Computed values

r2SCAN+rVV10 run on Br₂Ca₂S (#164) finished: largest principal effective mass of holes = 2.07 m₀, splitting between the top two valence bands at the VBM = 0.11 eV, smallest splitting between the lowest and next conduction bands near the conduction band minimum = 1.80 eV, minimum VB1–VB2 splitting over states near the VBM = 0.04 eV, larger of the average electron and hole effective masses = 1.22 m₀, electron–hole mass asymmetry (larger mean mass divided by smaller) = 1.82
r2SCAN+rVV10 run on SrCd2Sb2 (P-3m1) finished: largest principal effective mass of holes = 0.49 m₀, splitting between the top two valence bands at the VBM = 0.00 eV, smallest splitting between the lowest and next conduction bands near the conduction band minimum = 0.67 eV, minimum VB1–VB2 splitting over states near the VBM = 0.00 eV, larger of the average electron and hole effective masses = 0.29 m₀, contrast between electron and hole directions = 4.8
r2SCAN+rVV10 run on AgAs₂Ba₂Li (#187) finished: largest principal effective mass of holes = 1.15 m₀, splitting between the top two valence bands at the VBM = 0.00 eV, smallest splitting between the lowest and next conduction bands near the conduction band minimum = 0.14 eV, minimum VB1–VB2 splitting over states near the VBM = 0.00 eV, larger of the average electron and hole effective masses = 0.42 m₀, contrast between electron and hole directions = 1.5
DFT (r2SCAN) run on Br₃HgPb (#12) finished: largest principal effective mass of holes = 4.62 m₀, splitting between the top two valence bands at the VBM = 0.47 eV, smallest splitting between the lowest and next conduction bands near the conduction band minimum = 1.35 eV, minimum VB1–VB2 splitting over states near the VBM = 0.11 eV, average effective mass of the heavier carrier (r2SCAN) = 2.04 m₀, average effective mass m* of the heavier carrier relative to that of the lighter carrier, calculated with r²SCAN = 2.02